crystal & space group & system & functional & result & experimental value \\
\hline
Bi2Sb4Se6Te3 & C2/m & - & r2SCAN+D3(BJ) & lattice parameter along the a axis 19.89 Å; unit-cell parameter b 4.148 Å; unit-cell parameter c 13.77 Å; crystallographic density D$_x$ 6.614 g/cm^3; mean nearest-neighbor separation 2.866 Å; conventional-cell β 128.9 degrees & - \\
HfZrS$_4$ & No. 12 & atomically thin sheet, thickness of 2 layers & PET-OMat-S+D3(BJ) (machine-learned potential) & cleavage energy 0.4 J m⁻² & - \\
ScAgP$_2$S$_6$ & No. 163 & atomically thin sheet, 1 layer thick & r²SCAN & m$_e$* 6.37 m₀ & - \\
PtPdGe$_2$ & No. 31 & (010) facet, 11.4 Å thick & GGA-PBEsol & γ$_{surf}$ 1.5 J m⁻² & - \\
Pd3P2S8 & P-3m1 & Si substituting for P, 1 in 4 & SevenNet-l3i5+D3(BJ) (machine-learned potential) & substitution energy E$_{sub}$ -0.5 eV & - \\
Si$_3$Ge$_2$Sn & No. 156 & (11-20) facet, H-capped slab of thickness 4.0 Å & HSE06@PBE & theoretical bandgap 2.7 eV & - \\
Mg$_2$Ag$_3$In$_3$ & No. 187 & neutral silver antisite on the magnesium site (Ag$_{\mathrm{Mg}}$) (site 2 of 2), 24-atom simulation cell, with respect to the elemental phases & GGA-PBE & formation energy E$_f$ 0.3 eV & - \\
In2Ga3As3N2 & C2 & - & GGA-PBEsol & maximum zone-centre phonon frequency ω$_{max}$ of the modelled cell 551.1 cm-1; alloy formation enthalpy from the C2 parent compounds In$_2$Ga$_3$As$_5$ and In$_2$Ga$_3$N$_5$ 112.6 meV atom⁻¹ & - \\
Al$_3$B$_5$N$_8$ & No. 8 & zinc at the aluminum position (Zn$_{\mathrm{Al}}$) (site 1 of 3), site fraction 1/6 & mBJ & theoretical max. energy gap near E$_F$ 4.088 eV; theoretical E$_{LUMO}$ − E$_{HOMO}$ 0.000 eV & - \\
Sn$_3$SiS$_8$ & No. 12 & atomically thin sheet, thickness of 2 layers & PBE+D3(BJ) & mean nearest-neighbor separation 2.442 Å; vertical height h between the lowest and highest atoms 8.829 Å; average spacing between neighboring layers 5.829 Å & - \\
ScHf$_2$C$_3$ & No. 164 & neutral hafnium-site vacancy (V$_{\mathrm{Hf}}$), 24-atom simulation cell, with respect to the elemental phases & PET-OMAD-S (machine-learned potential) & formation energy E$_f$ 9.8 eV & - \\
CoCu$_3$ & No. 221 & (111) facet, 6.1 Å thick & revPBE & theoretical bandgap 0.0 eV & - \\
SiGe & No. 166 & (11-20) facet, H-capped slab of thickness 7.9 Å & GGA-PBEsol & ionization potential 4.6 eV & - \\
Li$_4$Cl$_3$F & No. 221 & - & r2SCAN+D3(BJ)-ATM & maximum zone-centre phonon frequency ω$_{max}$ of the modelled cell 346.5 cm-1 & - \\
Sn4Ge8SeS3Te8 & P3m1 & - & PET-MAD-S 1.6 (machine-learned potential) & B$_0$ 29 GPa & - \\
MgAl & No. 166 & (11-20) facet, 9.1 Å thick & PET-OMAD-S (machine-learned potential) & γ$_{surf}$ 0.8 J m⁻² & - \\
rocksalt cadmium monoxide & - & neutral oxygen-site vacancy (V$_{\mathrm{O}}$), 32-atom simulation cell, O-rich chemical potentials & optB88-vdW & formation energy E$_f$ 3.1 eV & - \\
AlInO3 & R32 & - & SevenNet-l3i5+D3(BJ) (machine-learned potential) & elastic stiffness coefficient c$_{44}$ 82.80 GPa; maximum zone-centre phonon frequency ω$_{max}$ of the modelled cell 687.7 cm-1; ν$_H$ 0.306; longitudinal sound speed in the polycrystalline material 7.299 km/s; isotropic aggregate V$_S$ 3.855 km/s; Debye temperature from elastic wave velocities 582.1 K & - \\
IrNiGaBi & No. 31 & (100) facet, 7.8 Å thick & r²SCAN & DOS near E$_F$ (about ±0.2 eV) 0.505 states/eV per atom & - \\
GaAlP2 & Pmc21 & - & GGA-PBEsol & crystallographic density D$_x$ 3.245 g/cm^3; mean nearest-neighbor separation 2.358 Å; lattice parameter along the a axis 3.849 Å; unit-cell parameter b 6.661 Å; unit-cell parameter c 6.334 Å; avg. distance from Al to its 4 NNs 2.365 Å & - \\
ZnNi3TiSiO8 & R3m & - & rigid-ion Morse (force field) & volume per atom 10 Å3/atom & - \\
CdPd$_5$Au$_3$In$_3$Sn$_3$ & No. 8 & small pair separation & r²SCAN & closest separation of the Cd atom pair 2.964 Å & - \\
Na2Mg2SbAs & Pmma & (110) surface, 4.5 Å film & HSE06 & ionization potential 4.1 eV & - \\
3R-tantalum disulphide & - & - & PBE+D3(BJ) & lattice parameter along the a axis 3.300 Å; unit-cell parameter c 17.85 Å; crystallographic density D$_x$ 7.253 g/cm^3; mean nearest-neighbor separation 2.468 Å; average spacing between neighboring layers 5.949 Å & a = 3.32, c = 17.9 Å (3R); TaS2 (hexagonal): density = 6.86 g/cm³ (298 K) \\